Computed values

formula  symmetry  case  method  remark  result
tetragonal LaIrSbO(1 0 0) slab  P4/nmm  8.4 Å film  hybrid DFT (HSE06)  doubtful: it includes the strain energy of another functional's geometry  surface energy per unit area 1.0 J m-2
orthorhombic Fe2Pd7  Fmmm  -  DFT-PBEsol  -  N(E) within ~0.2 eV of E_F 0.794 states/eV per atom; spin polarization near E_F -47.78 %; G_VRH 71.14 GPa; polycrystalline Young's modulus (Hill) 190.4 GPa; highest spin magnetic moment among all atomic sites 3.231 Bohr magnetons; Poisson's ratio ν_H in the Hill approximation 0.338
Sr2PtPd3Si4  C222  Ni substituting for Pd (4-fold site), 1 in 9  DFT (r2SCAN)  -  a-axis lattice constant 6.018 angstrom; cell parameter along the b axis 6.027 angstrom; unit cell dimension c 10.11 angstrom; mean distance between the dopant and its 4 nearest neighbours 2.341 angstrom; lattice volume change on a per-atom basis -0.914 %
TiZn3  P63/mmc  (0001) surface, 10.7 Å film  DFT (r2SCAN)  -  surface energy per unit area 1.6 J m-2
hexagonal NbMoS2Se2  P-6m2  neutral Vac(Se) center, 24-atom cell  rev-vdW-DF2  -  N(E) within ~0.4 eV of E_F 0.519 states/eV per atom
orthorhombic La3IrAu  Cmcm  neutral Vac(Ir) center, 30-atom cell  hybrid DFT (HSE06)  -  N(E) within ~0.4 eV of E_F 0.850 states/eV per atom
KN2O2SF5  P21/m  P substituting for S, 1 in 4  DD-r²SCANH  -  theoretical gap between the highest occupied and lowest unoccupied levels 5.691 eV; total spin magnetic moment of the cell 1 Bohr magnetons; highest spin magnetic moment among all atomic sites 0.470 Bohr magnetons
Ca2LaRh  Cmcm  (110) surface, 7.5 Å film  hybrid DFT (HSE06)  -  electron work function 2.8 eV
SrSn2As2  R-3m  (11-20) surface, 6.3 Å film  HISS+SOC  -  theoretical band gap 1.2 eV
monoclinic SrCa4S5(1 1 0) slab  C2/m  11.4 Å film  BEEF-vdW  -  electron affinity (EA) 3.1 eV
TiMoCo6  P4/mmm  Fe substituting for Co (next to 8 Co, 2 Mo and 2 Ti), 1 in 24  DFT-PBEsol  -  N(E) within ~0.4 eV of E_F 1.067 states/eV per atom; spin polarization near E_F -3.08 %; total spin magnetic moment of the cell 1.153 Bohr magnetons; highest spin magnetic moment among all atomic sites 0.876 Bohr magnetons
NiB  Cmcm  S substituting for B, 1 in 12  DFT (LDA)  doubtful: it includes the strain energy of another functional's geometry  substitution energy 2.7 eV